Computed values

DFT-PBEsol gives SrZrBi2O8 (C2/m) (remark: doubtful: it relaxed to a cell whose proportions differ from the given one's by over 8%) a ΔEf of -1.84 eV per atom.
DFT-HSE06 gives ordered In0.6Al0.4Sb0.4As0.6 (R3m) a ΔEf of -0.32 eV per atom.
DFT-r2SCAN predicts that ordered Pt4CoZn0.5Hg0.5 (I4/mmm) has a ΔEf of -0.15 eV per atom.
PET-OMat-S (machine-learned potential) predicts that ordered GaP0.2As0.6Sb0.2 (R3m) has a ΔEf of -0.28 eV per atom.
DFT-PBEsol gives Ta3Ga (Pm-3n) a ΔEf of -0.10 eV per atom.
DFT (LDA) gives aluminum bismuth selenide (Al5Bi3Se3) (Pmm2) a ΔEf of -0.27 eV per atom.
PET-MAD-S 1.6 (machine-learned potential) gives ordered PtTa0.75Nb0.25 (I4/mmm) a ΔEf of -0.67 eV per atom.
optB88-vdW predicts that InAl4Sb5 (I-4) (remark: doubtful: it includes the strain energy of another functional's geometry) has a ΔEf of -0.24 eV per atom.
AM05 gives strontium ruthenium silicide (SrRuSi3) (I4mm) a ΔEf of -0.48 eV per atom.
DFT-r2SCAN predicts that InHBr (C2/m) has a ΔEf of -0.53 eV per atom.
PBEsol+D3(BJ) predicts that ordered Na0.5Rb0.5BiSe2 (C2) has a ΔEf of -0.65 eV per atom.
DFT-r2SCAN gives TaSi2C3 (Imm2) a ΔEf of -0.01 eV per atom.